- Pt₃RhSc₄ (Im-3m, no. 229), spin-orbit: if heavy: the Boltzmann equation for a metal (on r2SCAN's electron-phonon coupling, with PBEsol's spin-orbit correction) phonon contribution to the electrical resistivity at 300 K 15.57 micro-ohm cm, phonon-limited resistivity at 300 K along the most conductive direction (r2SCAN, with any spin-orbit correction) 15.57 micro-ohm cm, r2SCAN electrical resistivity anisotropy ratio (max/min, including any SOC correction) 1.00, electron MFP at 300 K (r²SCAN, incl. SOC correction if any) 6.3 nm, τ_Drude (300 K, r2SCAN, SOC-corrected where applicable) 8.0 fs, 300 K resistivity of 8-nm-wide square nanowires from r2SCAN, corrected for spin-orbit interaction where applicable 21.2 micro-ohm cm
- YNiAlSi (Cmcm), spin-orbit: if heavy: phonons alone in r2SCAN, at 300 K phonon contribution to the electrical resistivity at 300 K 18.83 micro-ohm cm, electron MFP at 300 K (r²SCAN, incl. SOC correction if any) 7.3 nm
- YBeSi (I41md), spin-orbit: if heavy: phonons alone in r2SCAN, at 300 K phonon contribution to the electrical resistivity at 300 K 18.84 micro-ohm cm, electron MFP at 300 K (r²SCAN, incl. SOC correction if any) 8.6 nm
- NbMnFe2Co4 (I4/mmm): phonons alone in PBEsol, with the spins held in order, at 300 K phonon contribution to the electrical resistivity at 300 K 22.90 micro-ohm cm, electron mean free path due to electron-phonon scattering at 300 K 8.5 nm
- Fe4Co4Al5Si3 (P-43m), spin-orbit: if heavy: phonons alone in r2SCAN, at 300 K phonon contribution to the electrical resistivity at 300 K 2.58 micro-ohm cm, electron MFP at 300 K (r²SCAN, incl. SOC correction if any) 98.8 nm
- Mg₂LuN₂ (P-3m1, no. 164), spin-orbit: if heavy: the Boltzmann equation for a metal (on r2SCAN's electron-phonon coupling, with PBEsol's spin-orbit correction) phonon contribution to the electrical resistivity at 300 K 33.00 micro-ohm cm, phonon-limited resistivity at 300 K along the most conductive direction (r2SCAN, with any spin-orbit correction) 23.43 micro-ohm cm, r2SCAN electrical resistivity anisotropy ratio (max/min, including any SOC correction) 7.69, electron MFP at 300 K (r²SCAN, incl. SOC correction if any) 11.4 nm, τ_Drude (300 K, r2SCAN, SOC-corrected where applicable) 17.5 fs, 300 K resistivity of 8-nm-wide square nanowires from r2SCAN, corrected for spin-orbit interaction where applicable 48.6 micro-ohm cm
- LiNi2Sn (Fm-3m), spin-orbit: if heavy: the Boltzmann equation for a metal (on r2SCAN's electron-phonon coupling, with PBEsol's spin-orbit correction) phonon contribution to the electrical resistivity at 300 K 9.57 micro-ohm cm, phonon-limited resistivity at 300 K along the most conductive direction (r2SCAN, with any spin-orbit correction) 9.57 micro-ohm cm, r2SCAN electrical resistivity anisotropy ratio (max/min, including any SOC correction) 1.00, electron MFP at 300 K (r²SCAN, incl. SOC correction if any) 10.7 nm, τ_Drude (300 K, r2SCAN, SOC-corrected where applicable) 12.4 fs, 300 K resistivity of 8-nm-wide square nanowires from r2SCAN, corrected for spin-orbit interaction where applicable 21.4 micro-ohm cm
- Sc₂AsSe (P6₃/mmc, no. 194), spin-orbit: if heavy: phonons alone in r2SCAN, at 300 K phonon contribution to the electrical resistivity at 300 K 26.54 micro-ohm cm, electron MFP at 300 K (r²SCAN, incl. SOC correction if any) 6.7 nm
- zirconium nitride (ZrN) (P6₃/mmc, no. 194), spin-orbit: if heavy: phonons alone in r2SCAN, at 300 K phonon contribution to the electrical resistivity at 300 K 31.17 micro-ohm cm, electron MFP at 300 K (r²SCAN, incl. SOC correction if any) 17.4 nm; vs observed: ZrN (NaCl type, Fm-3m): resistivity 13.6 μΩ cm (298 K)
- Y₄Lu₂Li₂N₇ (R-3m, no. 166), spin-orbit: if heavy: the Boltzmann equation for a metal (on r2SCAN's electron-phonon coupling, with PBEsol's spin-orbit correction) phonon contribution to the electrical resistivity at 300 K 63.77 micro-ohm cm, phonon-limited resistivity at 300 K along the most conductive direction (r2SCAN, with any spin-orbit correction) 46.51 micro-ohm cm, r2SCAN electrical resistivity anisotropy ratio (max/min, including any SOC correction) 5.32, electron MFP at 300 K (r²SCAN, incl. SOC correction if any) 7.1 nm, τ_Drude (300 K, r2SCAN, SOC-corrected where applicable) 25.7 fs, 300 K resistivity of 8-nm-wide square nanowires from r2SCAN, corrected for spin-orbit interaction where applicable 76.1 micro-ohm cm
- Pd4CdSi3 (Pmn21), spin-orbit: if heavy: phonons alone in r2SCAN, at 300 K phonon contribution to the electrical resistivity at 300 K 37.13 micro-ohm cm, 300 K mean free path of conduction electrons 5.9 nm
- GaNbSi (Fdd2, no. 43), spin-orbit: if heavy: phonons alone in r2SCAN, at 300 K phonon contribution to the electrical resistivity at 300 K 20.57 micro-ohm cm, electron MFP at 300 K (r²SCAN, incl. SOC correction if any) 8.8 nm